Relaxed structures from a DFT study of randomly placed interstitial C atoms in Nb (Im-3m); 6.0 per 100 lattice sites

They can include metastable forms, forms that only their symmetry keeps from distorting, and reference structures, such as a clean host or a free molecule. Many lattices were held, and may come from another functional. Learned potentials proposed many of the starting structures, and made any amorphous part.

A periodic cell (200 Nb atoms), relaxed in PBEsol with the lattice free:
200
Lattice="-3.4632 -6.7038 -13.2208 3.2586 -13.0445 6.4801 -14.782 -1.7042 4.7719" pbc="T T T"
Nb -5.106 -8.342 -11.609
Nb -6.749 -9.981 -9.998
Nb -3.456 -9.956 -9.967
Nb -6.725 -6.699 -9.969
Nb -3.433 -6.675 -9.938
Nb -1.831 -14.852 -8.354
Nb -8.392 -11.619 -8.387
Nb -5.099 -11.595 -8.356
Nb -14.953 -8.383 -8.418
Nb -11.661 -8.36 -8.387
Nb -8.368 -8.337 -8.357
Nb -1.807 -11.57 -8.325
Nb -5.075 -8.313 -8.327
Nb -1.783 -8.289 -8.295
Nb -5.051 -5.032 -8.297
Nb -6.766 -16.515 -6.773
Nb -13.327 -13.279 -6.805
Nb -10.035 -13.257 -6.775
Nb -16.596 -10.022 -6.806
Nb -13.304 -9.998 -6.776
Nb -3.473 -16.49 -6.742
Nb -6.742 -13.233 -6.744
Nb -3.449 -13.209 -6.713
Nb -10.011 -9.975 -6.746
Nb -6.718 -9.952 -6.715
Nb -3.425 -9.927 -6.684
Nb -13.28 -6.716 -6.746
Nb -9.987 -6.694 -6.716
Nb -6.694 -6.67 -6.686
Nb -3.402 -6.646 -6.655
Nb -8.409 -18.153 -5.162
Nb -14.97 -14.917 -5.193
Nb -11.677 -14.894 -5.163
Nb -14.946 -11.636 -5.164
Nb -5.116 -18.129 -5.131
Nb -1.824 -18.105 -5.1
Nb -8.385 -14.871 -5.133
Nb -5.092 -14.847 -5.102
Nb -1.8 -14.823 -5.071
Nb -11.654 -11.612 -5.134
Nb -8.361 -11.589 -5.104
Nb -5.068 -11.566 -5.073
Nb -14.922 -8.354 -5.135
Nb -11.63 -8.331 -5.104
Nb -8.337 -8.308 -5.074
Nb -1.776 -11.541 -5.042
Nb -5.044 -8.284 -5.044
Nb -1.752 -8.26 -5.013
Nb -8.313 -5.027 -5.045
Nb -5.021 -5.003 -5.014
Nb -1.728 -4.978 -4.983
Nb -13.32 -16.531 -3.551
Nb -10.052 -19.79 -3.55
Nb -6.759 -19.767 -3.519
Nb -10.028 -16.508 -3.521
Nb -6.735 -16.486 -3.49
Nb -3.443 -16.462 -3.46
Nb -13.296 -13.25 -3.522
Nb -10.004 -13.227 -3.492
Nb -6.711 -13.204 -3.461
Nb -13.272 -9.969 -3.493
Nb -9.98 -9.946 -3.463
Nb -16.541 -6.711 -3.494
Nb -13.249 -6.687 -3.463
Nb -0.15 -16.437 -3.428
Nb -3.419 -13.18 -3.43
Nb -0.126 -13.155 -3.399
Nb -6.687 -9.923 -3.432
Nb -3.395 -9.898 -3.401
Nb -0.102 -9.874 -3.37
Nb -9.956 -6.664 -3.433
Nb -6.663 -6.641 -3.403
Nb -3.371 -6.617 -3.372
Nb -6.64 -3.359 -3.374
Nb -3.347 -3.335 -3.343
Nb -14.963 -18.17 -1.939
Nb -11.671 -18.146 -1.909
Nb -8.378 -18.123 -1.878
Nb -14.939 -14.888 -1.91
Nb -11.647 -14.864 -1.88
Nb -14.915 -11.607 -1.881
Nb -11.622 -11.583 -1.851
Nb -14.891 -8.325 -1.852
Nb -5.085 -18.1 -1.848
Nb -8.354 -14.842 -1.85
Nb -5.061 -14.819 -1.819
Nb -1.769 -14.794 -1.788
Nb -8.33 -11.56 -1.821
Nb -5.038 -11.537 -1.79
Nb -1.745 -11.512 -1.759
Nb -11.598 -8.301 -1.821
Nb -8.306 -8.279 -1.791
Nb -5.014 -8.255 -1.761
Nb -14.867 -5.044 -1.823
Nb -11.575 -5.02 -1.792
Nb -8.282 -4.997 -1.762
Nb -1.721 -8.231 -1.73
Nb -4.99 -4.974 -1.731
Nb -1.697 -4.949 -1.7
Nb -1.674 -1.667 -1.671
Nb -13.314 -19.784 -0.297
Nb -13.29 -16.502 -0.268
Nb -9.997 -16.479 -0.237
Nb -6.704 -16.457 -0.207
Nb -3.412 -16.433 -0.177
Nb -13.265 -13.221 -0.239
Nb -9.973 -13.198 -0.208
Nb -6.68 -13.175 -0.178
Nb -13.241 -9.939 -0.21
Nb -9.949 -9.916 -0.18
Nb -13.217 -6.658 -0.181
Nb -9.925 -6.634 -0.15
Nb -0.119 -16.408 -0.146
Nb -3.388 -13.151 -0.147
Nb -0.096 -13.127 -0.116
Nb -6.657 -9.893 -0.149
Nb -3.364 -9.869 -0.118
Nb -0.072 -9.845 -0.087
Nb -6.633 -6.612 -0.12
Nb -3.34 -6.588 -0.089
Nb -0.048 -6.563 -0.058
Nb -9.901 -3.353 -0.121
Nb -6.609 -3.33 -0.091
Nb -3.317 -3.306 -0.06
Nb -0.024 -3.281 -0.029
Nb 0 0 0
Nb -11.64 -18.117 1.374
Nb -8.347 -18.094 1.405
Nb -11.616 -14.835 1.404
Nb -8.323 -14.812 1.434
Nb -11.592 -11.554 1.432
Nb -14.86 -8.296 1.431
Nb -5.031 -14.789 1.464
Nb -1.738 -14.766 1.495
Nb 1.554 -14.741 1.526
Nb -8.299 -11.531 1.463
Nb -5.007 -11.508 1.493
Nb -1.714 -11.484 1.524
Nb -11.568 -8.272 1.461
Nb -8.275 -8.249 1.492
Nb -4.983 -8.226 1.522
Nb -14.836 -5.015 1.46
Nb -11.544 -4.99 1.491
Nb -8.252 -4.968 1.521
Nb 1.578 -11.459 1.555
Nb -1.691 -8.202 1.553
Nb -4.959 -4.944 1.552
Nb -1.667 -4.92 1.582
Nb -8.228 -1.686 1.55
Nb -4.936 -1.663 1.581
Nb -13.259 -16.474 3.015
Nb -9.966 -16.45 3.046
Nb -13.235 -13.192 3.044
Nb -6.673 -16.427 3.076
Nb -9.942 -13.168 3.075
Nb -6.65 -13.145 3.105
Nb -3.357 -13.122 3.135
Nb -13.211 -9.91 3.073
Nb -9.918 -9.887 3.104
Nb -6.626 -9.864 3.134
Nb -13.187 -6.629 3.102
Nb -9.894 -6.605 3.133
Nb -13.163 -3.347 3.132
Nb -0.065 -13.098 3.167
Nb -3.333 -9.84 3.165
Nb -0.041 -9.816 3.196
Nb -6.602 -6.582 3.163
Nb -3.31 -6.559 3.194
Nb -0.017 -6.534 3.225
Nb -9.871 -3.323 3.162
Nb -6.579 -3.301 3.192
Nb -11.585 -14.806 4.686
Nb -8.292 -14.783 4.717
Nb -5 -14.76 4.747
Nb -11.561 -11.525 4.716
Nb -8.269 -11.501 4.746
Nb -11.537 -8.243 4.745
Nb -1.707 -14.736 4.778
Nb -4.976 -11.478 4.776
Nb -1.684 -11.455 4.807
Nb 1.609 -11.43 4.838
Nb -8.245 -8.22 4.775
Nb -4.952 -8.197 4.805
Nb -1.66 -8.173 4.836
Nb -11.514 -4.961 4.774
Nb -8.221 -4.938 4.804
Nb -9.935 -16.421 6.329
Nb -9.912 -13.139 6.358
Nb -6.619 -13.116 6.388
Nb -3.326 -13.093 6.418
Nb -0.034 -13.069 6.449
Nb -13.18 -9.881 6.356
Nb -9.888 -9.857 6.387
Nb -6.595 -9.834 6.417
Nb -13.156 -6.6 6.385
Nb -11.554 -14.777 7.969
Nb -8.262 -14.753 8
Nb -11.53 -11.495 7.999
Nb -8.238 -11.472 8.029
Nb -9.881 -13.109 9.641
